DFT results

When O vacancy near the amorphous Al2O3/amorphous InGa3Zn2O8 interface (mixed Ga/Zn coordination (2 Ga, 2 Zn), 5.0 Å inside a-InGa3Zn2O8 from interface 2) is calculated with HISS (remark: one site in one model; one charge is only metastable; the glass itself may hold the carrier; not converged with the cell's size; a lower structure may be missing; the same calculation in HSE06 missed its lab check), the thermodynamic charge-state transition energy (+2/+1) measured from the valence band top of amorphous InGa3Zn2O8 is 4.31 eV.